Calculated properties

CaZr2F11 (space group Ibam) by r2SCAN => absolute value of the nuclear quadrupole coupling constant of zirconium 35.0 MHz, maximum zirconium nuclear quadrupole resonance (NQR) frequency 9.82 MHz
C16H16BrNO2 (space group P-1) by r2SCAN+rVV10 => absolute value of the nuclear quadrupole coupling constant of bromine 507 MHz, maximum bromine nuclear quadrupole resonance (NQR) frequency 254 MHz
HfZrTiZn (space group P4mm) by r2SCAN => absolute value of the nuclear quadrupole coupling constant of zirconium 7.22 MHz, maximum zirconium nuclear quadrupole resonance (NQR) frequency 2.17 MHz, principal EFG component V_zz at the Ti site 0.98 ×10²¹ V/m², Ti-site field-gradient asymmetry parameter 0.00, absolute value of the nuclear quadrupole coupling constant of titanium 5.88 MHz, maximum titanium nuclear quadrupole resonance (NQR) frequency 1.26 MHz
RbKAu4As2 (space group I-4) by r2SCAN+rVV10 => absolute value of the nuclear quadrupole coupling constant of potassium 1.89 MHz, maximum potassium nuclear quadrupole resonance (NQR) frequency 0.946 MHz
LiBa2GeH (space group P2_1/m) by r2SCAN+rVV10 => absolute value of the nuclear quadrupole coupling constant of germanium 6.45 MHz, maximum germanium nuclear quadrupole resonance (NQR) frequency 1.07 MHz, principal EFG component V_zz at the H site 0.105 ×10²¹ V/m², H-site field-gradient asymmetry parameter 0.48, absolute value of the nuclear quadrupole coupling constant of hydrogen 0.0072 MHz, maximum hydrogen nuclear quadrupole resonance (NQR) frequency 0.0063 MHz
Cr(N2H5)2(SO4)2 (space group P-1) by r2SCAN+rVV10 => absolute value of the nuclear quadrupole coupling constant of sulfur 2.81 MHz, maximum sulfur nuclear quadrupole resonance (NQR) frequency 1.47 MHz
Ti2N (space group R-3m) by r2SCAN => absolute value of the nuclear quadrupole coupling constant of nitrogen 0.275 MHz, maximum nitrogen nuclear quadrupole resonance (NQR) frequency 0.206 MHz
Sr2Cu2NpS5 (space group C2/m) by r2SCAN => absolute value of the nuclear quadrupole coupling constant of copper 10.6 MHz, maximum copper nuclear quadrupole resonance (NQR) frequency 5.30 MHz
LaZnSn (space group P6_3/mmc) by r2SCAN => absolute value of the nuclear quadrupole coupling constant of zinc 5.67 MHz, maximum zinc nuclear quadrupole resonance (NQR) frequency 1.70 MHz, principal EFG component V_zz at the Sn site -4.93 ×10²¹ V/m², Sn-site field-gradient asymmetry parameter 0.00
Sc2Zn2In (space group P4/mbm) by r2SCAN => absolute value of the nuclear quadrupole coupling constant of zinc 9.82 MHz, maximum zinc nuclear quadrupole resonance (NQR) frequency 2.93 MHz, principal EFG component V_zz at the In site 6.38 ×10²¹ V/m², In-site field-gradient asymmetry parameter 0.00, absolute value of the nuclear quadrupole coupling constant of indium 119 MHz, maximum indium nuclear quadrupole resonance (NQR) frequency 19.8 MHz
Cs3NaMo2S8 (space group P-3m1) by r2SCAN+rVV10 => absolute value of the nuclear quadrupole coupling constant of molybdenum 1.13 MHz, maximum molybdenum nuclear quadrupole resonance (NQR) frequency 0.338 MHz
CrTi3S8 (space group R-3m) by r2SCAN+rVV10 => absolute value of the nuclear quadrupole coupling constant of titanium 12.0 MHz, maximum titanium nuclear quadrupole resonance (NQR) frequency 2.57 MHz
CsHoS2 (space group R-3m) by r2SCAN+rVV10 => absolute value of the nuclear quadrupole coupling constant of sulfur 0.466 MHz, maximum sulfur nuclear quadrupole resonance (NQR) frequency 0.233 MHz
Hf3TcRu2 (space group P4/mmm) by r2SCAN => absolute value of the nuclear quadrupole coupling constant of ruthenium 21.9 MHz, maximum ruthenium nuclear quadrupole resonance (NQR) frequency 6.56 MHz
LaCuGa2 (space group Cmcm) by r2SCAN => absolute value of the nuclear quadrupole coupling constant of copper 5.99 MHz, maximum copper nuclear quadrupole resonance (NQR) frequency 3.13 MHz, principal EFG component V_zz at the Ga site -1.99 ×10²¹ V/m², Ga-site field-gradient asymmetry parameter 0.48, absolute value of the nuclear quadrupole coupling constant of gallium 8.24 MHz, maximum gallium nuclear quadrupole resonance (NQR) frequency 4.27 MHz
Sr8CoMn2N8 (space group C2/m) by r2SCAN => absolute value of the nuclear quadrupole coupling constant of manganese 16.9 MHz, maximum manganese nuclear quadrupole resonance (NQR) frequency 5.08 MHz
C11H11Br2N2Sb (space group P2_1/m) by r2SCAN+rVV10 => absolute value of the nuclear quadrupole coupling constant of antimony 907 MHz, maximum antimony nuclear quadrupole resonance (NQR) frequency 272 MHz, principal EFG component V_zz at the Br site 21.0 ×10²¹ V/m², Br-site field-gradient asymmetry parameter 0.21, absolute value of the nuclear quadrupole coupling constant of bromine 157 MHz, maximum bromine nuclear quadrupole resonance (NQR) frequency 79.0 MHz
La2ScAl2 (space group P4/mbm) by r2SCAN => absolute value of the nuclear quadrupole coupling constant of scandium 21.6 MHz, maximum scandium nuclear quadrupole resonance (NQR) frequency 4.63 MHz, principal EFG component V_zz at the Al site -0.46 ×10²¹ V/m², Al-site field-gradient asymmetry parameter 0.59, absolute value of the nuclear quadrupole coupling constant of aluminum 1.63 MHz, maximum aluminum nuclear quadrupole resonance (NQR) frequency 0.460 MHz
Mg5Zn4Al4 (space group I4/m) by r2SCAN => absolute value of the nuclear quadrupole coupling constant of aluminum 3.10 MHz, maximum aluminum nuclear quadrupole resonance (NQR) frequency 0.912 MHz
ZrTaN (space group P4/nmm) by r2SCAN => absolute value of the nuclear quadrupole coupling constant of tantalum 708 MHz, maximum tantalum nuclear quadrupole resonance (NQR) frequency 152 MHz, principal EFG component V_zz at the N site -2.23 ×10²¹ V/m², N-site field-gradient asymmetry parameter 0.00, absolute value of the nuclear quadrupole coupling constant of nitrogen 1.10 MHz, maximum nitrogen nuclear quadrupole resonance (NQR) frequency 0.827 MHz
Na6OsO6 (space group R-3) by r2SCAN => absolute value of the nuclear quadrupole coupling constant of oxygen 4.75 MHz, maximum oxygen nuclear quadrupole resonance (NQR) frequency 1.41 MHz
BaGdF5 (space group C2/c) by r2SCAN => absolute value of the nuclear quadrupole coupling constant of gadolinium 307 MHz, maximum gadolinium nuclear quadrupole resonance (NQR) frequency 165 MHz
NaHgNpBr6 (space group P312) by r2SCAN+U => absolute value of the nuclear quadrupole coupling constant of bromine 171 MHz, maximum bromine nuclear quadrupole resonance (NQR) frequency 89.1 MHz
MnTi2Te6 (space group C2/m) by r2SCAN+rVV10 => absolute value of the nuclear quadrupole coupling constant of titanium 12.5 MHz, maximum titanium nuclear quadrupole resonance (NQR) frequency 2.62 MHz
C16H12Br2N4O (space group Fdd2) by r2SCAN+rVV10 => absolute value of the nuclear quadrupole coupling constant of bromine 573 MHz, maximum bromine nuclear quadrupole resonance (NQR) frequency 287 MHz
BiNbSe (space group C2/m) by r2SCAN => absolute value of the nuclear quadrupole coupling constant of niobium 20.2 MHz, maximum niobium nuclear quadrupole resonance (NQR) frequency 3.36 MHz, principal EFG component V_zz at the Se site 5.75 ×10²¹ V/m², Se-site field-gradient asymmetry parameter 0.74
MgZnIn2 (space group P4/mmm) by r2SCAN => absolute value of the nuclear quadrupole coupling constant of zinc 1.37 MHz, maximum zinc nuclear quadrupole resonance (NQR) frequency 0.412 MHz, principal EFG component V_zz at the In site 3.49 ×10²¹ V/m², In-site field-gradient asymmetry parameter 0.38, absolute value of the nuclear quadrupole coupling constant of indium 65.2 MHz, maximum indium nuclear quadrupole resonance (NQR) frequency 10.7 MHz
Ca2MnGa3 (space group P6_3/mmc) by r2SCAN => absolute value of the nuclear quadrupole coupling constant of manganese 13.7 MHz, maximum manganese nuclear quadrupole resonance (NQR) frequency 4.11 MHz, principal EFG component V_zz at the Ga site -8.67 ×10²¹ V/m², Ga-site field-gradient asymmetry parameter 0.20, absolute value of the nuclear quadrupole coupling constant of gallium 35.8 MHz, maximum gallium nuclear quadrupole resonance (NQR) frequency 18.0 MHz
SrGaPO (space group P63mc) by r2SCAN => absolute value of the nuclear quadrupole coupling constant of gallium 14.0 MHz, maximum gallium nuclear quadrupole resonance (NQR) frequency 7.02 MHz, principal EFG component V_zz at the P site -5.80 ×10²¹ V/m², P-site field-gradient asymmetry parameter 0.00, principal EFG component V_zz at the O site 6.32 ×10²¹ V/m², O-site field-gradient asymmetry parameter 0.00
Zr2MnIr3 (space group R-3m) by r2SCAN => absolute value of the nuclear quadrupole coupling constant of manganese 34.0 MHz, maximum manganese nuclear quadrupole resonance (NQR) frequency 10.2 MHz
BaZnTi2O6 (space group C2/c) by r2SCAN => absolute value of the nuclear quadrupole coupling constant of zinc 11.9 MHz, maximum zinc nuclear quadrupole resonance (NQR) frequency 3.17 MHz, principal EFG component V_zz at the Ti site -2.20 ×10²¹ V/m², Ti-site field-gradient asymmetry parameter 0.72, absolute value of the nuclear quadrupole coupling constant of titanium 13.2 MHz, maximum titanium nuclear quadrupole resonance (NQR) frequency 2.66 MHz
Nb2Pd2Pt (space group Immm) by r2SCAN => absolute value of the nuclear quadrupole coupling constant of palladium 61.0 MHz, maximum palladium nuclear quadrupole resonance (NQR) frequency 17.7 MHz